Computed values

Formula, Space group, Case, Theory, Remark, Result
bare molybdenum (110) substrate, -, "band of the wag of H bonded to Mo and Si (the lower in wavenumber of 2 such; one mode per cell) at the reacting site before the step SiH2Cl* → SiH2* + Cl* (earlier: SiH2Cl2 dissociates at its bond to Cl), 1.1 nm² cell", rev-vdW-DF2, such values missed their lab check in r2SCAN+rVV10, harmonic wavenumber 402 cm-1
glassy SnO2, -, "reaction Sn-O + NH3 → Sn-NH2 + H-O of one molecule with one Sn-O bond, at one 2.07 Å bond picked as typical, with the attacked Sn bonded to 5 O, and the leaving O to 3 Sn at angles of 113° and 128° to the bond", r2SCAN+rVV10, not checked against measurements; a learned potential made the glass; other bonds change too; the search is unsure in glasses with a metal; includes a lasting rearrangement of the glass, energy of the molecule beside the bond before it reacts (relative to the free gas and the empty glass) 1.67 eV
In-Ga-O in the amorphous phase (In:Ga at. ratio 1:5), -, "Ga atom (bonded to 4 O; 3.43 Å from the defect) at interstitial H (charge -1; as a hydroxyl; nearest metals Ga at 2.4 Å, Ga at 2.5 Å, Ga at 2.5 Å, Ga at 2.7 Å and Ga at 2.8 Å)", HSE06 on r2SCAN geometries, "such values missed their lab check; a learned potential made the glass; metals trap two of the electrons, and in HSE06 such forms are almost never as stable as charge +1; the sign means little, as η is near 1", quadrupole coupling C_Q of ⁷¹Ga 8.0 MHz
amorphous In-Ga oxide (In:Ga = 1:1), -, "O atom (bonded to 1 In and 2 Ga; 3.35 Å from the defect) at an O vacancy (charge +2; the missing O was bonded to 1 In and 2 Ga; nearest metals Ga at 1.7 Å, Ga at 1.8 Å, In at 2.1 Å, Ga at 2.9 Å and Ga at 3.2 Å)", r²SCAN, such values missed their lab check; a learned potential made the glass; includes a lasting rearrangement of the glass, quadrupole coupling C_Q of ¹⁷O 5.71 MHz; field-gradient asymmetry η 0.37
alpha-quartz SiO2, P3221, "Ga on Si's site next to S on O's site, charge +2, spin 1/2, about C1 symmetry, nucleus: O with 2 Si at 1.59 to 1.63 Å, 3.85 Å from the atom with the most spin", r2SCAN on HSE06 geometries, in a test radical the isotropic part was over 25% off the all-electron value, isotropic ¹⁷O hyperfine coupling a -3.79 MHz; axial ¹⁷O hyperfine coupling b (A∥ = a + 2b) -0.80 MHz
gas-phase ligand exchange Co(acac)2 + BCl3 → Co(acac)Cl + BCl2OC(CH3)(CHC(CH3)(O)), -, acac: acetylacetonate, ωB97X-D3(BJ), -, "transition-state entropy at 298 K and 1 bar (relative to the separated reactants, quartet path, step 1 of 2) -165.5 J/(mol K); zero-point contribution to the transition-state enthalpy (relative to the separated reactants, quartet path, step 1 of 2) 2.5 kJ/mol"
HfZrO4, Pc, "Ga on Hf's site next to interstitial H, polar orthorhombic phase, Hf and Zr in alternate (001) planes, charge -1, spin 1/2, about C1 symmetry, nucleus: O with 1 Ga at 1.87 Å, 1 Hf at 2.08 Å and 1 Zr at 2.13 Å, 1.87 Å from the atom with the most spin", r2SCAN on HSE06 geometries, this charge is never the stable one; in a test radical the isotropic part was over 25% off the all-electron value, isotropic ¹⁷O hyperfine coupling a -57.4 MHz; axial ¹⁷O hyperfine coupling b (A∥ = a + 2b) -8.98 MHz
hydrolysis of the Ti–O bond in the TiO2 cluster model Ti(OH)3-OTi(OH)3 by H2O in aqueous solution, -, "no further explicit waters, etchant at 1 mol/L, hydrolysis", PBE0-D3(BJ)/SMD//B3LYP-D4, "this method missed its lab check; includes the metal's uptake of water; the metal may hold too few waters; forms with a further bridge, which can be much lower, were left out", "Gibbs energy of the reactant complex relative to the separated reactants (25 °C) -1.4 kJ/mol; Gibbs energy of the transition state relative to the separated reactants (Ti-O breaks, 25 °C) 47.4 kJ/mol; Gibbs energy of the product complex relative to the separated reactants (25 °C) 29.7 kJ/mol"